Task: estimate the PBE result for a two-dimensional structure of PtTe2.
Answer: average nearest-neighbor distance ⟨d_NN⟩ 2.702 Å, height difference Δz between the highest and lowest atoms 2.775 Å, unit cell dimension a 4.015 Å and ⟨d⟩ from the Te site to its 3 NNs 2.702 Å

Task: estimate the PBEsol result for hexagonal Co6PtNi [P-6m2] (+1.6% uniaxial deformation along [0001], cell otherwise fixed).
Answer: average nearest-neighbor distance ⟨d_NN⟩ 2.463 Å, smallest first-neighbour distance of platinum 2.516 Å and longest center-to-vertex distance in the Pt coordination polyhedron 2.550 Å

Task: estimate the PBE result for monoclinic Os2BSb [P2_1] (lattice parameters set to Fe2BSb values).
Answer: average nearest-neighbor distance ⟨d_NN⟩ 2.239 Å and average distance from the Os site to its first coordination shell 2.153 Å

Task: estimate the PBE result for cubic Cr4GeS8 [F-43m] (lattice parameters set to V4GeS8 values).
Answer: average nearest-neighbor distance ⟨d_NN⟩ 2.307 Å and ⟨d⟩ from the Cr site to its 9 NNs 2.647 Å